DFT results

GW (G0W0 from r2SCAN) run on GaBNAs (space group P-6m2), +0.5% biaxial strain in the (0001) plane finished: calculated Eg = 0.40 eV
PBEsol run on Sc₄N₂O₃ (space group C2/m, #12) finished: frequency of the lowest Γ-point optical mode (negative values denote imaginary frequencies) = 146.7 1/cm, orientationally averaged electronic relative permittivity εr,∞ = 6.017, direction-averaged lattice contribution to the thermal conductivity at 300 K = 10.06 W/m·K, directionally averaged lattice thermal conductivity at 300 K without isotope scattering = 10.07 W/m·K, mean long-wavelength refractive index = 2.453
GFN1-xTB (tight binding) run on GaAl₃P₂As₂ (space group Pmm2, #25), at 1.5 GPa finished: cell volume per atom = 21.4 Å³/atom
PBEsol run on Hf₂PdCu₃ (space group P4mm, #99) finished: out-of-plane (c-axis) ρλ product = 78.25 10⁻¹⁶ Ω m²
HSE06 run on Cd₃SeSTe (space group C222₁, #20) finished: mean nearest-neighbour (NN) distance of sulfur for a coordination number of 4 = 2.575 Å
r2SCAN run on Ag₂SrI₄ (space group C2/m, #12) finished: frequency of the lowest Γ-point optical mode (negative values denote imaginary frequencies) = 14.67 1/cm, orientationally averaged electronic relative permittivity εr,∞ = 3.876, mean long-wavelength refractive index = 1.969
PBEsol+SOC run on Ti₂CoGa (space group F4̄3m, #216) finished: total magnetic moment per atom = 0.50 μB per atom
HSEsol run on ZrPdNiGa (space group F4̄3m, #216) finished: cell volume per atom = 14.9 Å³/atom
B3LYP+SOC run on Ga₈TeSe₇ (space group P3m1, #156), uniaxial [112̄0] strain of -1.5% finished: calculated smallest valence-to-conduction band gap at the same k-point = 1.396 eV
PET-OMat-S+D3(BJ) (machine-learned potential) run on HfS3 (space group P21/m), +1% uniaxial strain along [100] finished: elastic strain energy = 0.708 meV atom⁻¹, stress along the uniaxial loading direction (positive for tension) = 1.123 GPa
OFR2 run on CdMn₂ZrO₆ (space group R3, #146) finished: maximum spin magnetic moment on a single atom = 4.349 Bohr magnetons
PBEsol run on BaYTe₂ (space group R3̄m, #166) finished: frequency of the lowest Γ-point optical mode (negative values denote imaginary frequencies) = 91.49 1/cm, phonon-limited basal-plane resistivity at 300 K = 25.79 μΩ cm, c-axis resistivity due to electron-phonon scattering at 300 K = 30.48 μΩ cm, λe-ph = 0.291, electron MFP at 300 K = 8.281 nm
r2SCAN run on ZrTi₃Si₄ (space group Cm, #8), uniaxially strained by +2% along [100], zero transverse strain finished: mean NN distance = 2.503 Å, smallest first-neighbour distance of zirconium = 2.627 Å, first-shell Zr bond distance (max.) = 2.892 Å
PET-OMAD-S (machine-learned potential) run on PtS (space group P4₂/mmc, #131) finished: GH = 29.22 GPa, Young's modulus E in the Hill approximation = 81.76 GPa, elastic stiffness coefficient c11 = 183.2 GPa, elastic stiffness coefficient c12 = 66.98 GPa, elastic stiffness coefficient c13 = 129.3 GPa, elastic stiffness coefficient c33 = 290.9 GPa
PBEsol run on Ta4NbW (space group C2/m) finished: calculated Eg = 0.00 eV
r2SCAN run on CV₂ (space group P3̄m1, #164) finished: phonon-limited basal-plane resistivity at 300 K = 24.73 μΩ cm, c-axis resistivity due to electron-phonon scattering at 300 K = 20.37 μΩ cm, λe-ph = 0.171, electron MFP at 300 K = 11.00 nm